According to PBEsol+DMFT, tetragonal LaNiAs2 (space group #129) has a largest persistent d-electron local moment in the paramagnet of 0.115 Bohr magnetons, a max. d-shell μ_inst of 1.010 Bohr magnetons and a m*/m_band of 1.229. According to SevenNet-0 (machine-learned potential), rhombohedral Ag3SeO3F3 (space group #146) has a V/N of 15.0 Å^3/atom. According to rev-vdW-DF2, monoclinic ordered SbGaS0.5Se2.5 (space group #8) (-1.5% axial strain in the [001] direction) has a V/N of 24.3 Å^3/atom. At the SevenNet-0 (machine-learned potential) level, BeCu2SiSe4 (space group Fmm2) shows a V/N of 20.1 Å^3/atom.